When SrCaIn₂Al₂Te₅Se₃ (P1) is calculated with M06-SX (remark: doubtful: it includes the strain energy of another functional's geometry), the SrCaIn₂Al₂Te₈–SrCaIn₂Al₂Se₈ mixing energy (P422 endmembers as reference) is 19.17 meV per atom. We ran HLE17 on Cu on the Zn site (Cu(Zn)) in ScAg₂ZnF₇ (Imm2) (1 out of 4) and found that its total spin magnetic moment of the cell is 1 Bohr magnetons and its highest spin moment of any atom is 0.727 Bohr magnetons. When SrZnSi (P6₃/mmc) is calculated with r²SCAN+D3(BJ), the density of electronic states g(E) within roughly 0.2 eV on either side of the Fermi level is 0.172 states/eV per atom. We ran DFT-r2SCAN on Pt on the Ni site (Pt(Ni)) in Ru₂NiCuAl₄ (Cm) (1 out of 4) and found that its density of electronic states g(E) within roughly 0.4 eV on either side of the Fermi level is 0.327 states/eV per atom. When a neutral O interstitial (Oᵢ) in FeIr₂ (P2₁/m) (simulation box of 24 atoms) is calculated with DFT-PBEsol, the density of electronic states g(E) within roughly 0.4 eV on either side of the Fermi level is 1.061 states/eV per atom, the spin polarisation near the Fermi level is -0.72 %, the total spin magnetic moment of the cell is 1.829 Bohr magnetons and the highest spin moment of any atom is 2.240 Bohr magnetons. We ran GAM on Sc₂CoSi₂ (C2/m) and found that its density of electronic states g(E) within roughly 0.4 eV on either side of the Fermi level is 0.708 states/eV per atom. When a MgAg₂TiSe₄(100) slab (I4̄) (8.9 Å thick film) is calculated with HISS, the EA is 4.53 eV. We ran DFT-r2SCAN on Au substituting for Sn in Cd2SnO4 (Pbam) (1 in 4) (remark: doubtful) and found that its total spin magnetic moment of the cell is 0.938 Bohr magnetons.